Computed values

| formula | symmetry | system | theory | remark | result |
|---|---|---|---|---|---|
| BaCaS2 | R-3m | +0.8% biaxial strain in the (0001) plane | WC | - | lowest optical phonon at the zone centre (negative if imaginary) 109.8 cm⁻¹ |
| Ag3TaS2Te2 | C2 | - | PBEsol | - | electron effective mass 0.57 m_e |
| RbBaHgSb | F-43m | - | PET-MAD-S 1.6+D3(BJ) (machine-learned potential) | - | shear modulus (Hill average) 14.74 GPa; Young's modulus (Hill average) 36.99 GPa; elastic constant C11 39.06 GPa; elastic constant C12 18.25 GPa; elastic constant C44 18.60 GPa; Poisson's ratio (Hill average) 0.255 |
| Zr4IrGa | I422 | - | LDA | - | volume 19 Å³/atom |
| Sc6InN7 | R-3 | - | evGW0@r²SCAN | - | theoretical smallest direct gap 2.603 eV |
| Sr2HgO2Br2 | C2/m | - | r²SCAN+D3(BJ) | without LO-TO splitting | highest zone-center phonon 597 cm-1 |
| LaScGa2 | P4/mmm | -1% uniaxial strain along [001] | PBEsol | - | volume 22 Å³/atom |
| Ti3SO5 | P31m | - | r²SCAN+D3(BJ) | doubtful: two programs disagree under rVV10 | lowest optical phonon at the zone centre (negative if imaginary) -28.03 cm⁻¹ |